Calculated properties

Crystal, System, Method, Remark, Result
elementary step Ru(acac)3* → Ru(acac)2* + acac* on Ru(0001) with 5.7 CO nm⁻² preadsorbed, "1.59 nm² cell, acac: acetylacetonate", r2SCAN+rVV10//rev-vdW-DF2, "the same calculation in rev-vdW-DF2 missed its lab check on clean surfaces' barriers; the path may rise further; only an estimate, as no saddle converged", activation energy from the adsorbed reactant 1.00 eV
elementary step AlH₃(N(CH₃)₃)(ads) → AlH₂(N(CH₃)₃)(ads) + H(ads) on Mo(110) bearing an I precoverage of 5.3 nm⁻², 1.12 nm² cell, rev-vdW-DF2, this method missed its lab check on clean surfaces' barriers; it may split as it lands, activation energy from the adsorbed reactant 0.25 eV
the reaction Si(CH3)3(OCH(CH2N(CH3)2)(CH3))* → dmap* + Si(CH3)3* on Cu(111), dmap: 1-dimethylamino-2-propoxide, optB88-vdW//rev-vdW-DF2, the same calculation in rev-vdW-DF2 missed its lab check, activation energy from the adsorbed reactant 1.67 eV; apparent activation energy relative to the gas-phase reactant 0.52 eV
N(CH₃)₂_ads → CH₃NCH₂_ads + H_ads on aluminum-terminated NiAl(100), -, rev-vdW-DF2, "this method missed its lab check; the barrier may be too low, as DFT didn't follow the whole path", activation energy from the adsorbed reactant 0.85 eV
elementary step Al(C₂H₅)₂Cl* → Al(C₂H₅)Cl* + C₂H₅* on RuAl(110) with mixed Al/Ru termination, -, r2SCAN+rVV10//rev-vdW-DF2, the same calculation in rev-vdW-DF2 missed its lab check; the slab's lower magnetic state isn't used, activation energy from the adsorbed reactant 0.25 eV; apparent activation energy relative to the gas-phase reactant -2.47 eV
"Rh(CH₂CHCH₂)(CO)₂* → Rh(CH₂CCH₂)(CO)₂* + H* on Si-terminated RhSi(011) (MnP type, b < a < c) with 20.2 Rh nm⁻² preadsorbed", 1.58 nm² cell, rev-vdW-DF2, this method missed its lab check on clean surfaces' barriers; an adsorbed state may be short-lived; it may split as it lands; the surface itself rearranges, activation energy from the adsorbed reactant 0.91 eV
decomposition of adsorbed Ir(CH₂CHCH)(CO)₃ to adsorbed Ir(CO)₃ and adsorbed CH₂CHCH on the Ir(211) surface, -, RPBE//rev-vdW-DF2, -, activation energy from the adsorbed reactant 0.22 eV
the reaction N2H4* → NH2NH* + H* on Rh(211) precovered with 2.8 CH2CHCH2 per nm², 1.07 nm² cell, RPBE//rev-vdW-DF2, -, "activation energy from the adsorbed reactant 0.78 eV; E_TS(covered) − E_TS(clean), both relative to the gas phase 0.71 eV"
the reaction CH3C(CH3)N* → CH3C(CH2)N* + H* on Ni/Si-terminated NiSi(010) (axes b < a < c), -, r2SCAN+rVV10//rev-vdW-DF2, the same calculation in rev-vdW-DF2 missed its lab check, activation energy from the adsorbed reactant 0.79 eV
the reaction cyclo[CCCHCHCH]* → cyclo[CCCCHCH]* + H* on Si/Ti-terminated Ti5Si3(0001), -, optB88-vdW//rev-vdW-DF2, the same calculation in rev-vdW-DF2 missed its lab check; the program warned about an electronic state, activation energy from the adsorbed reactant 1.37 eV
reaction Mo((CH3)3CN)2(N(CH3)2)2* → Mo(CH3C(CH2)(CH3)N)((CH3)3CN)(N(CH3)2)2* + H* on Si-terminated tetragonal MoSi2(112) precovered with 3.6 I per nm², 1.65 nm² cell, RPBE//rev-vdW-DF2, "the barrier may be too high, as the path starts above the reactants' lowest state; the reactant is unbound in this method, so this means little", activation energy from the adsorbed reactant 2.71 eV
*CH₂CHCH₂ → *CH₂CCH₂ + *H over Pt(111), -, r2SCAN+rVV10//rev-vdW-DF2, the same calculation in rev-vdW-DF2 missed its lab check, activation energy from the adsorbed reactant 0.68 eV
decomposition step of surface-bound cyclic C(CCH₂)CHCHCHCH to cyclic C(CCH₂)CCHCHCH plus adsorbed H on Co/Si-terminated CoSi₂(110), -, rev-vdW-DF2, this method missed its lab check, activation energy from the adsorbed reactant 0.68 eV; apparent activation energy relative to the gas-phase reactant -2.29 eV
elementary step SiHCl₃* → SiCl₃* + H* on NbSi₂(101̄2) (Si termination) with CH₃O pre-adsorbed at 3.9 per nm², 1.53 nm² cell, RPBE//rev-vdW-DF2, "it may split as it lands; the saddle is mainly another motion than the bond's breaking; the reactant is unbound in this method, so this means little", activation energy from the adsorbed reactant 0.52 eV
reaction Al(CH3)2Cl* → Al(CH3)Cl* + CH3* on Al-terminated γ-TiAl(110) precovered with 17.5 F per nm², 1.37 nm² cell, rev-vdW-DF2, "this method missed its lab check on clean surfaces' barriers; the surface itself rearranges; the layer has a lower arrangement that the search missed; the barrier may be too high, as the path starts above the reactants' lowest state; the search may have missed a lower arrangement of the layer; may include a further rebuilding of the surface; DFT didn't follow the whole path", activation energy from the adsorbed reactant 1.23 eV
decomposition CH₃CNC(CH)CH₂* → CH₂C(CH)N* + CH₃C* on θ-CuAl₂(101) with Al/Cu termination, -, r2SCAN+rVV10//rev-vdW-DF2, the same calculation in rev-vdW-DF2 missed its lab check; the surface itself rearranges, activation energy from the adsorbed reactant 0.89 eV
the reaction CH3NH* → CH3N* + H* on Al/Cu-terminated η2-CuAl(001) (axes b < c < a), -, optB88-vdW//rev-vdW-DF2, the same calculation in rev-vdW-DF2 missed its lab check, activation energy from the adsorbed reactant 1.48 eV
surface reaction Mo(NH₂)(PF₃)(ads) → Mo(PF₃)(ads) + NH₂(ads) on Mo/N-terminated β-Mo₂N(001), -, optB88-vdW//rev-vdW-DF2, "the same calculation in rev-vdW-DF2 missed its lab check; only an estimate, as no saddle converged; the top lies below the separated reactants or products", activation energy from the adsorbed reactant 0.22 eV
the reaction SiCl4* → SiCl3* + Cl* on Si-terminated PtSi(011) (axes b < a < c) precovered with 3.8 CH2CHCH2 per nm², 1.58 nm² cell, rev-vdW-DF2, "this method missed its lab check on clean surfaces' barriers; the barrier may be too high, as the path starts above the reactants' lowest state; the barrier may be too low, as DFT didn't follow the whole path", activation energy from the adsorbed reactant 1.34 eV; apparent activation energy relative to the gas-phase reactant 0.85 eV
reaction Zr(CH3CH(CH2)CH3)Br3* → Zr(CH3C(CH2)CH3)Br3* + H* on Al-terminated D023-ZrAl3(110), -, optB88-vdW//rev-vdW-DF2, "the same calculation in rev-vdW-DF2 missed its lab check; the barrier may be too low, as DFT didn't follow the whole path", activation energy from the adsorbed reactant 0.53 eV
the reaction IrCl(CO)3* → Ir(CO)3* + Cl* on Si-terminated IrSi(011) (axes b < a < c) precovered with 3.8 N(CH3)2 per nm², 1.57 nm² cell, RPBE//rev-vdW-DF2, "it may split as it lands; the reactant is unbound in this method, so this means little", activation energy from the adsorbed reactant 0.09 eV
cyclo[CH(CH₃)CH₂N(CH₃)₂SiO]* → SiN(CH₂CH(CH₃)(O))(CH₃)₂* over the (111)-oriented Ni surface, -, rev-vdW-DF2, this method missed its lab check, activation energy from the adsorbed reactant 1.34 eV
dissociation of adsorbed HI into H and I on the mixed Al/Ir-terminated (110) surface of IrAl at a precoverage of 4.9 I per nm², 1.02 nm² cell, r2SCAN+rVV10//rev-vdW-DF2, the same calculation in rev-vdW-DF2 missed its lab check on clean surfaces' barriers, activation energy from the adsorbed reactant 0.18 eV; E_TS − E(separately adsorbed products) 1.17 eV
Al(CH₃)₂Cl* scission to Al(CH₃)₂* + Cl* on Al-terminated Al₃Ti (110) precovered by 10.0 Cl nm⁻², 1.4 nm² cell, optB88-vdW//rev-vdW-DF2, "the same calculation in rev-vdW-DF2 missed its lab check on clean surfaces' barriers; the surface itself rearranges; the layer rearranges into a lower form than its reference; an adsorbed state may be short-lived; counts from the reactant's rearranged layer; may include a further rebuilding of the surface; the reactant is unbound in this method, so this means little", activation energy from the adsorbed reactant 0.06 eV